Simulation summary

Q: What does optPBE-vdW give for the (10-10) surface of Zr6GaBi2 [P-62m] (6.6 Å film) (remark: doubtful: it includes the strain energy of another functional's geometry)?
A: The surface energy is 1.39 J/m².

Task: estimate the vdW-DF2 result for an orthorhombic Au3Mg2SnSr3(110) slab [Amm2] (d_slab = 8.2 Å) (remark: doubtful: it includes the strain energy of another functional's geometry).
Answer: surface energy 0.85 J/m²

Task: estimate the r2SCAN+D3(BJ)+SOC result for the (110) surface of Sc3Ir2Cu [P4/mmm] (6.7 Å film) (remark: doubtful: it includes the strain energy of another functional's geometry).
Answer: surface energy 2.07 J/m²

Q: What does LDA give for a monoclinic CoSc2Si2(010) slab [C2/m] (d_slab = 5.9 Å) (remark: doubtful: it includes the strain energy of another functional's geometry)?
A: The surface energy is 2.39 J/m².

Task: estimate the LDA result for a monoclinic MnP2Rb2S6(010) slab [P21/c] (d_slab = 18.3 Å) (remark: doubtful: it includes the strain energy of another functional's geometry).
Answer: surface energy 0.19 J/m²

Q: What does r2SCAN+SOC give for a tetragonal CuIn5(100) slab [I4/mcm] (d_slab = 3.5 Å) (remark: doubtful: it includes the strain energy of another functional's geometry)?
A: The surface energy is 0.56 J/m².

Task: estimate the PET-OMat-S (machine-learned potential) result for a hexagonal CoCu2(11-20) slab [P-6m2] (d_slab = 7.4 Å).
Answer: surface energy 1.85 J/m²

Task: estimate the MS2 result for a tetragonal N2ScY(001) slab [I41/amd] (d_slab = 11.6 Å) (remark: doubtful: it includes the strain energy of another functional's geometry).
Answer: surface energy 1.21 J/m²

Task: estimate the PET-MAD-S 1.6 (machine-learned potential) result for an orthorhombic AgAl2SiSr(010) slab [Imm2] (d_slab = 4.4 Å).
Answer: surface energy 0.95 J/m²

Q: What does BEEF-vdW give for a tetragonal CuP2Pd7(100) slab [I4/mmm] (d_slab = 5.8 Å) (remark: doubtful: it includes the strain energy of another functional's geometry)?
A: The surface energy is 1.12 J/m².

Task: estimate the r²SCAN result for a hexagonal Al3Rh(11-20) slab [P63/mmc] (d_slab = 8.5 Å).
Answer: surface energy 1.33 J/m²

Q: What does r²SCAN give for a trigonal BaLa2Se3(10-10) slab [P-3m1] (d_slab = 15.0 Å)?
A: The surface energy is 1.10 J/m².